{"formula": "CrNb2CN2(010)", "sg": "Imm2, orthorhombic", "case": "6.5 Å thin film", "xc": "DFT-r2SCAN", "total magnetic moment per atom [μ_B/atom]": 0.44}
{"formula": "CoCu2(001)", "sg": "I4/mmm, tetragonal", "case": "22.0 Å thin film", "xc": "DFT-r2SCAN", "total magnetic moment per atom [μ_B/atom]": 0.57}
{"formula": "MnMoO4 (manganese(II) molybdate)", "sg": "P2/c, monoclinic", "case": "(001)-oriented surface, 4.7 Å thin film", "xc": "DFT-r2SCAN", "remark": "not the ground state", "total magnetic moment per atom [μ_B/atom]": 0.67}
{"formula": "NbMnP", "sg": "Pnma", "case": "(010) surface, 3.6 Å film", "xc": "DFT (LDA)", "total magnetic moment per atom [μ_B/atom]": 0.40}
{"formula": "MnCu5", "sg": "P2/m", "xc": "DFT-PBEsol", "total magnetic moment per atom [μ_B/atom]": 0.62}
{"formula": "Cu3Au-type Pt3Mn(111)", "case": "11.3 Å thin film", "xc": "DFT-r2SCAN", "total magnetic moment per atom [μ_B/atom]": 1.21}
{"formula": "CoFe(100)", "sg": "Cmmm, orthorhombic", "case": "8.4 Å thin film", "xc": "PBE+rVV10L", "total magnetic moment per atom [μ_B/atom]": 2.21}
{"formula": "Fe3PtPdNi(010)", "sg": "Amm2, orthorhombic", "case": "3.7 Å thin film", "xc": "DFT-PBEsol", "total magnetic moment per atom [μ_B/atom]": 1.78}